| Compound | System | Functional | Remark | Distance between the attacked W and the leaving O [Å] | W–F distance (attacked atom to the molecule's F) [Å] | Distance between the attacking molecule's fluorine and the transferring hydrogen [Å] | Distance between the leaving-group oxygen and the transferring hydrogen [Å] |
|---|---|---|---|---|---|---|---|
| glassy WO3 | reaction W-O + HF → W-F + H-O of one molecule with one W-O bond, at one 1.69 Å bond picked as typical, with the attacked W bonded to 6 O, and the leaving O to 1 W, with the molecule beside it, before it reacts | r²SCAN+rVV10 | a learned potential made the glass; its cells are open ones, with large voids | 1.71 | 4.39 | 0.95 | 1.87 |